Computed values

- Langmuir–Hinshelwood step NH3* + O* → NH2* + OH* on the (0001) surface of Ru precovered with 5.9 O per nm², in-plane cell area 1.02 nm²: rev-vdW-DF2 (remark: this method missed its lab check on clean surfaces' barriers) activation barrier with respect to the separately adsorbed reactants 1.26 eV, reverse barrier referenced to the products adsorbed separately 0.41 eV, coverage-induced shift of the transition-state energy from its clean-surface value, both relative to the gas phase 0.42 eV
- F occupying the oxygen site in amorphous 1:3:2 In-Ga-Zn oxide, EF at the CBM, chemical potentials referenced to ½F2 and ½O2: HSE06 (remark: a learned potential made the glass; not checked against measurements) σ of the defect formation energy E^f over all sampled sites for q = +1 0.46 eV
- reaction Bi(OH)(g) + e⁻ → Bi⁺(g) + OH⁻(g) + e⁻: PBE0-D3(BJ)//ωB97X-D3(BJ) (remark: not checked against measurements; an atom's spin-orbit lowering may be too small) Eth (thermochemical, 0 K) 8.48 eV
- the reaction MoO(NH3)(OH)* → MoO2(NH3)* + H* on Mo/N-terminated β-Mo2N(001): RPBE//rev-vdW-DF2 activation energy from the adsorbed reactant 0.80 eV
- Ta(CH3)(NH)Cl2 on N-terminated ε-TaN(10-11): optB88-vdW//rev-vdW-DF2 (remark: the same calculation in rev-vdW-DF2 missed its lab check; some starts fell apart, so it may be short-lived) reaction energy of formation from solid tantalum and the gases CH4, HCl, NH3 and H2 -5.78 eV
- organosilicate glass (SiCOH) with one methyl group to each Si (modelled as Si22C22O33H66), one Xe atom, at one cell's lowest site, centred 2.01 Å from the nearest atom of the undisturbed glass, closest contact Xe to H 2.94 Å: r2SCAN+rVV10 (remark: not checked against measurements; the glass is a bond-switching model) incorporation energy E_inc (free-gas reference, negative means bound) -0.13 eV, change in zero-point energy on dissolution 0.01 eV
- coplanar Se vacancy pair on neighbouring sites in free-standing 1T-PtSe2 monolayer: dielectric-dependent range-separated hybrid r2SCAN (remark: such values missed their lab check) (1+/0) CTL above the VBM 0.75 eV, donor ionization energy (1+/0) 1.73 eV, ε(+1/0) vs. vacuum -5.70 eV, acceptor ionization energy (0/1-) 1.83 eV, (0/1-) CTL below the CBM 0.65 eV, ε(0/-1) vs. vacuum -4.61 eV
- cubic Y2O3 (space group Ia-3), N-for-O substitution, charge +2, spin 1/2, about C1 symmetry, nucleus: Y with 6 O at 2.16 to 2.56 Å, 3.43 Å from the atom with the most spin, mean of 2 alike: PBEsol on HSE06 geometries (remark: the isotropic part lacks core polarization) ⁸⁹Y isotropic hyperfine coupling constant -5.38 MHz, ⁸⁹Y uniaxial hyperfine constant (A∥ − a_iso)/2 -1.02 MHz
- amorphous oxide of In and Zn in the atomic ratio 1:2, In atom (neighbours O at 2.15, 2.18, 2.21, 2.25, 2.25 and 2.25 Å; nearest metal Zn at 2.98 Å; 3.53 Å from the defect) at an O vacancy (charge +1; the missing O was bonded to 2 In and 2 Zn; nearest metals In at 1.8 Å, Zn at 2.0 Å, In at 2.6 Å, Zn at 3.0 Å and Zn at 3.0 Å): HSE06 on r2SCAN geometries (remark: not checked against measurements; a learned potential made the glass; this method's Ga and In couplings were 30 to 70% too small in two measured radicals; the isotropic part lacks core polarization; this form is never the stable one in HSE06) a_iso(¹¹⁵In) -35.8 MHz, principal ¹¹⁵In hyperfine coupling constant of least magnitude -34.9 MHz, principal value of A(¹¹⁵In) with the second-largest magnitude -36.1 MHz, ¹¹⁵In HFCC (largest-magnitude principal component) -36.5 MHz
- beta-Si3N4 (space group P63/m), Re on Si's site, net spin 1 μB at charge -2 and 0 μB at charge -3: r²SCAN (remark: one charge is never the lowest (negative U); from an extrapolated curve; such barriers missed their lab check, and real ones can be far lower) Eb,p (classical, CC diagram, q = -3 before capture) 2.11 eV
- c-Si, complex of a substitutional Pt impurity and the O interstitial, charge -1, spin 1/2, about Cs symmetry, nucleus: Si with 4 Si at 2.33 to 2.37 Å, 3.99 Å from the atom with the most spin, mean of 2 alike: r2SCAN on HSE06 geometries (remark: sensitive to the k-mesh; rough, as it's sensitive to the k-mesh; the isotropic part lacks core polarization) isotropic hyperfine interaction with the ²⁹Si nucleus -18.5 MHz, anisotropic HF interaction constant b for ²⁹Si (defined by A∥ = a + 2b) -3.12 MHz
- the gas-phase reaction Si(CH3)3(N(CH3)2) + Si(NH2)4 → Si(CH3)3(NHSi(NH2)3) + HN(CH3)2, second reactant: a molecular model of an amino group; surface modeled: silicon nitride: ωB97M-V//ωB97X-D3(BJ) Eckart-barrier tunneling enhancement factor at the highest saddle point at 100 °C 1.1, Eckart-barrier tunneling enhancement factor at the highest saddle point at 200 °C 1.1, Eckart-barrier tunneling enhancement factor at the highest saddle point at 300 °C 1, Eckart-barrier tunneling enhancement factor at the highest saddle point at 400 °C 1
- anatase modification of TiO2, -3% biaxially strained (101) film, C2/m structure, axes as in the parent anatase cell: PBEsol (remark: not checked against measurements) cell length a 3.834 Å, b 3.657 Å, c lattice parameter 9.452 Å, cell volume divided by the number of formula units 33.06 Å³, maximum deviation of the cell angles from 90° 3.8 deg
- the aqueous cleavage of the Si-Si bond of SiH(GeH3)2-SiH3 (a cluster model of SiGe) by OH⁻, 3 further explicit waters, etchant at 1 mol/L, associative path: ωB97M-V/SMD//B3LYP-D4 (remark: this method missed its lab check) ΔG‡ at 25 °C (maximum rise in G from the reactants or any prior minimum) 62.5 kJ mol⁻¹, log₁₀(k_TST/s⁻¹) per bond (25 °C, [etchant] = 1 M) 1.8, Eyring log(k2/M⁻¹ s⁻¹) per bond at 25 °C and infinite dilution 1.8
- shorted metal-ferroelectric-metal structure of Pca2_1 HfO2(001) with Ti-terminated TiN(111) as top and bottom electrodes, abrupt monodomain MFM stack, ferroelectric of 6 cation layers, rs-TiN strained to its lattice, P with respect to cubic fluorite: HSE06 band edges on the r2SCAN+rVV10 line-up (remark: this method missed its lab check; the film is so thin that its interfaces distort its middle) Φn (P pointing away from the interface) 1.55 eV, Φn (P pointing toward the interface) 1.62 eV, hole barrier height for polarization directed away from the interface 4.57 eV, hole Schottky barrier height with polarization pointing toward the interface 4.50 eV
- isolated neutral Sc–Sn atom pair, most stable electronic state found, E = 0 for the dissociated atoms: scalar-relativistic LDA (remark: not checked against measurements) interatomic potential at 0.25 Å 10742.1 eV, interatomic potential at 0.3 Å 7010.3 eV, interatomic potential at 0.35 Å 4721.0 eV, interatomic potential at 0.4 Å 3308.9 eV, interatomic potential at 0.45 Å 2396.1 eV, interatomic potential at 0.5 Å 1786.7 eV
- polar Pca2₁ phase of Hf0.5Zr0.5O2 with 6.25 cat.% Y and compensating vacancies on 1.56% of O sites, biaxially strained (+1%) (111) film, single Hf15Zr15Y2O63 SQS, coherent polarization reversal, O-crossing path through Pbcm (cation planes traversed): PBEsol (remark: not checked against measurements) polarization reversal barrier 154.8 meV per formula unit, ΔE between final and initial polarization states, E_final − E_initial, with dopants kept on their original sites 0.0 meV per formula unit, half the switched polarization along c 67.6 μC cm⁻²
- gas-phase dissociative electron attachment e⁻ + ZnMePh → ZnMe⁻ + Ph: ωB97M-V//ωB97X-D3(BJ) (remark: not checked against measurements) Eth (thermochemical, 0 K) 2.76 eV
- polar dissociation of an isolated CHFClBr molecule to CHFBr⁺ and Cl⁻ by electron impact: PBE0-D3(BJ)//ωB97X-D3(BJ) (remark: not checked against measurements) Eth (thermochemical, 0 K) 8.24 eV
- baddeleyite (ZrO2), C-for-O substitution, charge +2, spin 1, on the O site with 3 Zr at a mean 2.09 Å, about C1 symmetry, nucleus: Zr with 6 O at 2.09 to 2.26 Å and 1 C at 2.37 Å, 2.37 Å from the atom with the most spin: PBEsol on HSE06 geometries (remark: this charge is never the stable one; the ground state is unsure; the isotropic part is numerically unsure by about 3 MHz; the isotropic part lacks core polarization) ⁹¹Zr isotropic hyperfine coupling constant -34.6 MHz
- gas-phase dissociation MeNH2⁺ → CH2NH2⁺ + H, parent molecule: methylamine: ωB97M-V//ωB97X-D3(BJ) (remark: not checked against measurements) E_diss at 0 K 1.21 eV
- 2H-WSe2 (space group P63/mmc), complex of the H interstitial and the H interstitial, 2H polytype, at the measured lattice, charge 0, Ci but nearly C2h symmetry, atom: the other of the defect's two H, with 1 H as neighbours: r²SCAN largest principal self-force constant with all other atoms frozen 32.7 eV/Å², on-site force constant along the intermediate principal axis (all other atoms fixed) 1.20 eV/Å², minimum principal value of the onsite force-constant tensor Φii (all other atoms clamped) 0.71 eV/Å², harmonic ZPE(H) − ZPE(D) 57 meV
- NH3 on Rh(211): detailed balance with unit sticking on r2SCAN+rVV10//rev-vdW-DF2 (remark: the same calculation in rev-vdW-DF2 missed its lab check on binding energies; the slab's lower magnetic state isn't used) lg(k_des/s⁻¹) at T = 200 °C 1.7, lg(k_des/s⁻¹) at T = 300 °C 3.9, lg(k_des/s⁻¹) at T = 400 °C 5.5
- substitutional F at the O site in low-density amorphous InGaZnO4 (ρ = 5.53 g/cm³), O site with Zn–O = 1.96 Å and In–O = 2.05, 2.07 Å before defect formation, EF = E_CBM, chemical potentials from ½F2 and ½O2: HSE06 (remark: a learned potential made the glass; not checked against measurements; one site in one model) formation energy in charge state +1 -1.00 eV
- a-Al2O3 (7.2 OH/nm²), reaction Mo(CO)6 → Mo(CO)5* + CO at a full inhibitor layer of iodoethane (bound by EtI + H* → C2H5* + HI; 4.5 per nm²), less one molecule per cell,, A = 1.11 nm² per cell: ωB97M-V//r2SCAN+rVV10 (remark: not checked against measurements; one patch of a glass that a learned potential made; the slab has a lower form) E(adsorbed products) − E(separated reactants) 0.33 eV
- gaseous SnH3Me, name: trihydrido(methyl)tin: ωB97M-V//ωB97X-D3(BJ) energy change on structural relaxation of the cation after vertical ionization -1.11 eV
- ZnTe (space group F-43m), Zr-for-Zn substitution: DD-RSH-CAM minimum Zr–Zn interatomic distance in charge state -1 2.83 Å, off-center displacement of Zr (charge state -1) 2.57 Å
- AlCpCl2 adsorbed on Al-terminated γ-TiAl(110): optB88-vdW//rev-vdW-DF2 (remark: the same calculation in rev-vdW-DF2 missed its lab check on binding energies) adsorption Gibbs free energy ΔG_ads(T, p) at T = 200 °C and p = 10 Pa, harmonic approximation -0.70 eV, adsorption Gibbs free energy ΔG_ads(T, p) at T = 300 °C and p = 10 Pa, harmonic approximation -0.43 eV, adsorption Gibbs free energy ΔG_ads(T, p) at T = 400 °C and p = 10 Pa, harmonic approximation -0.16 eV
- isolated Ru adatom on Cu(111) with 25% Bi in the top layer: transition-state theory on PBEsol with r2SCAN+rVV10's prefactor (remark: not checked against measurements; the adatom is metastable, as it's lower once it enters or rearranges the surface; functionals disagree on its spin; the added element's arrangement is assumed) single-path hopping rate in the most favorable direction at 25 °C 38 s⁻¹, single-path hopping rate in the most favorable direction at 100 °C 5700 s⁻¹, single-path hopping rate in the most favorable direction at 250 °C 1.7e+06 s⁻¹, single-path hopping rate in the most favorable direction at 400 °C 4.1e+07 s⁻¹
- GeO2 in the amorphous state, reaction Ge-O + HF → Ge-F + H-O of one molecule with one Ge-O bond, average of 3 typical bonds: PBE0-D3(BJ) on r2SCAN+rVV10 geometries (remark: barely checked against measurements; a learned potential made the glass; probably about 0.2 eV too low, to judge by coupled cluster on molecules; at some sites the attacked bond doesn't fully break) ΔE‡ (relative to the separated gas molecule and glass) 0.65 eV, ETS − E(lowest state of the molecule beside the bond) 1.01 eV
- second transition state in the aqueous cleavage of the Si-O bond of Si(OSiH3)(OH)2-OSiH3 (a cluster model of SiO2) by NH2OH (by its O), 3 further explicit waters, etchant at 1 mol/L, associative path; at this point: Si-O breaks: ωB97M-V/SMD//B3LYP-D4 Si(central)–O(leaving) Wiberg index 0.21, intrinsic atomic orbital partial charge on the central silicon atom 1.89 e, partial charge on the leaving oxygen from intrinsic atomic orbital analysis -1.03 e
- Cp adsorbed on Sc/Si-terminated ScSi(010) (axes c < a < b): rev-vdW-DF2 (remark: this method missed its lab check) E_form using CH4 gas and H2 gas as references 3.97 eV